According to DFT-r2SCAN, the Cu-Ni-Sn compound Cu<sub>5</sub>NiSn<sub>2</sub> [Amm2] (under biaxial strain of -1% in the (010) plane) has a lattice constant a of 4.233 Å, a lattice constant b of 5.467 Å, a lattice constant c of 9.475 Å, a density of 9.295 g/cm³, a mean distance to the nearest neighbour of 2.577 Å and a shortest distance from Cu to its first shell of neighbours of 2.532 Å.

At the DFT-PBEsol level, LiNbS3 [R-3] (+1.5% uniaxial strain along [1-100]) shows a lattice constant a of 6.207 Å, a lattice constant c of 17.27 Å, a density of 3.423 g/cm³, a mean distance to the nearest neighbour of 2.368 Å, a shortest distance from S to its first shell of neighbours of 2.330 Å and a longest distance from S to its first shell of neighbours of 2.617 Å.

According to DFT-PBE, titanium chromium nitride (Ti<sub>2</sub>CrN<sub>3</sub>) [P-3m1] (+1.5% [0001] uniaxial strain) has a lattice constant a of 2.989 Å, a lattice constant c of 7.289 Å, a density of 5.588 g/cm³, a mean distance to the nearest neighbour of 2.102 Å, a shortest distance from Ti to its first shell of neighbours of 2.123 Å and a longest distance from Ti to its first shell of neighbours of 2.128 Å.

At the DFT-PBEsol level, Sr2HfZrO6 [P4/mmm] (at 8 GPa) shows a lattice constant a of 4.056 Å, a lattice constant c of 8.114 Å, a density of 6.729 g/cm³, a mean distance to the nearest neighbour of 2.191 Å, a shortest distance from Zr to its first shell of neighbours of 2.028 Å and a longest distance from Zr to its first shell of neighbours of 2.040 Å.

According to DFT-PBEsol, Fe5Si3 [P63/mcm] (-1.2% biaxial strain in the (0001) plane) has a lattice constant a of 6.538 Å, a lattice constant c of 4.655 Å, a density of 7.006 g/cm³, a mean distance to the nearest neighbour of 2.274 Å, a shortest distance from Si to its first shell of neighbours of 2.260 Å and a longest distance from Si to its first shell of neighbours of 2.691 Å. Experiment gives unstrained Fe5Si3 (D8_8, P63/mcm) a = 6.759, c = 4.72 Å. Experiment gives unstrained Fe5Si3 (hexagonal, P63/mcm) a density of 6.55 g/cm³.

According to DFT-PBE, IrCo4Al7 [Pmmm] (-1% biaxial strain in the (001) plane) has a lattice constant a of 4.127 Å, a lattice constant b of 5.236 Å, a lattice constant c of 8.162 Å, a density of 5.808 g/cm³, a mean distance to the nearest neighbour of 2.418 Å and a shortest distance from Co to its first shell of neighbours of 2.401 Å.

According to DFT-PBEsol, In5Sb4Bi [R3m] (+1.6% biaxial strain in the (0001) plane) has a lattice constant a of 4.718 Å, a lattice constant c of 56.16 Å, a density of 5.845 g/cm³, a mean distance to the nearest neighbour of 2.840 Å, a shortest distance from In to its first shell of neighbours of 2.829 Å and a longest distance from In to its first shell of neighbours of 2.903 Å.

According to DFT-PBE, the W-Mo compound WMo<sub>2</sub> [Fmmm] has a lattice constant a of 3.169 Å, a lattice constant b of 4.481 Å, a lattice constant c of 13.46 Å, a density of 13.06 g/cm³ and a mean distance to the nearest neighbour of 2.742 Å.

At the DFT-PBE level, the Fe-Co-Ni compound Fe<sub>4</sub>Co<sub>3</sub>Ni [I4/mmm] shows a lattice constant a of 4.035 Å, a lattice constant c of 11.33 Å, a density of 8.257 g/cm³, a mean distance to the nearest neighbour of 2.459 Å, a shortest distance from Co to its first shell of neighbours of 2.455 Å and a longest distance from Co to its first shell of neighbours of 2.471 Å.

According to DFT-PBEsol, the Fe-Co compound Fe<sub>4</sub>Co [Fmmm] (-1.5% [100] uniaxial strain) has a lattice constant a of 2.747 Å, a lattice constant b of 3.974 Å, a lattice constant c of 19.89 Å, a density of 8.635 g/cm³, a mean distance to the nearest neighbour of 2.412 Å and a shortest distance from Co to its first shell of neighbours of 2.410 Å.

According to r2SCAN+D3(BJ), MoReS4 [C2/m] (-2% uniaxial strain along [001]) has a lattice constant a of 25.16 Å, a lattice constant b of 3.168 Å, a lattice constant c of 5.399 Å, a density of 6.484 g/cm³, a mean distance to the nearest neighbour of 2.378 Å and a shortest distance from S to its first shell of neighbours of 2.355 Å.

According to DFT-PBEsol, cobalt nickel silicide (CoNi<sub>2</sub>Si<sub>6</sub>) [I4/mmm] (under 6 GPa) has a lattice constant a of 3.744 Å, a lattice constant c of 15.83 Å, a density of 5.161 g/cm³, a mean distance to the nearest neighbour of 2.278 Å, a shortest distance from Co to its first shell of neighbours of 2.275 Å and a longest distance from Co to its first shell of neighbours of 2.275 Å.

According to DFT-PBE, NiHI [P63/mmc] (-1.5% uniaxial strain along [0001]) has a lattice constant a of 4.412 Å, a lattice constant c of 6.360 Å, a density of 5.780 g/cm³, a mean distance to the nearest neighbour of 1.909 Å, a shortest distance from H to its first shell of neighbours of 1.590 Å and a longest distance from H to its first shell of neighbours of 1.590 Å.

At the DFT-PBEsol level, cubic perovskite KNbO<sub>3</sub> shows a lattice constant a of 3.985 Å, a density of 4.724 g/cm³, a mean distance to the nearest neighbour of 2.157 Å, a shortest distance from K to its first shell of neighbours of 2.818 Å and a longest distance from K to its first shell of neighbours of 2.818 Å. Experimentally, it has a = 4.007 Å (perovskite, single lattice constant given, cubic cell implied) and a density of 4.634 g/cm³ (cubic perovskite, calculated from crystal structure).

At the DFT-r2SCAN level, InAl3AsBi3 [Cm] shows a lattice constant a of 14.69 Å, a lattice constant b of 4.439 Å, a lattice constant c of 7.710 Å, a density of 6.020 g/cm³, a mean distance to the nearest neighbour of 2.642 Å and a β of the conventional cell of 100.0 °.

According to DFT-PBEsol, CoPdCu [P-3m1] has a lattice constant a of 2.610 Å, a lattice constant c of 12.54 Å, a density of 10.28 g/cm³, a mean distance to the nearest neighbour of 2.550 Å, a shortest distance from Cu to its first shell of neighbours of 2.499 Å and a longest distance from Cu to its first shell of neighbours of 2.636 Å.